{"compound": "Hf3Fe2In3", "space_group": "P31m", "system": "point defect Ga_{In}, 1/9 substitution", "method": "BLYP", "N(E) within ~0.4 eV of EF [states/eV per atom]": 0.780}
{"compound": "InAlPSb", "space_group": "P2221", "system": "As substituting for Sb, 6.25% As", "method": "DFT-HSE06", "calculated largest energy gap near the Fermi level [eV]": 0.981, "calculated energy gap between occupied and unoccupied states [eV]": 0.981}
{"compound": "molybdenum borocarbide (Mo2BC)", "space_group": "Cmcm", "system": "(001) surface plane, d_slab = 9.1 Å", "method": "DFT-r2SCAN", "average nearest-neighbour interatomic distance [Å]": 1.992, "slab thickness d between the centres of the outermost atoms [Å]": 7.952, "shortest interatomic distance d_min [Å]": 1.758}
{"compound": "Zn10S2TeSe7", "space_group": "P1", "system": "closely spaced dopants", "method": "GW (G0W0 from r2SCAN)", "calculated largest energy gap near the Fermi level [eV]": 2.408, "calculated energy gap between occupied and unoccupied states [eV]": 2.408}